Simulation summary

When monoclinic Hg2OI (C2/c) is calculated with r2SCAN, the ε∞ (r2SCAN) is 6.82.
We ran r2SCAN on alpha-Zn2V2O7 (C2/c) and found that its ε∞ (r2SCAN) is 4.15.
We ran r2SCAN on rhombohedral CdGa4As4Se (R3m) and found that its ε∞ (r2SCAN) is 10.71.
When Mg4CdTe5 (I-4) is calculated with r2SCAN, the ε∞ (r2SCAN) is 5.35.
We ran r2SCAN on triclinic Sr8P5F (P1) and found that its ε∞ (r2SCAN) is 6.66.
When orthorhombic intermetallic LiSrBi (Pnma) is calculated with r2SCAN, the ε∞ (r2SCAN) is 9.95.
We ran r2SCAN on AgCd2AlO4 (Pmn21) and found that its ε∞ (r2SCAN) is 4.51.
When tetragonal LiCuIn2Te4 (lithium copper indium telluride) (I-4) is calculated with r2SCAN, the ε∞ (r2SCAN) is 8.72.